Simulation summary

Task: estimate the DFT (PBEsol) result for randomly placed V atoms on Ti sites in TiSi2 (space group Fddd) (2.9 per 100 lattice sites, or 9% of the Ti sites).
Answer: atomic RMSD from ideal lattice sites 0.02 angstrom and largest principal strain against the perfect crystal at equal volume, in any cell, uncertain by up to 2 points 0.1 %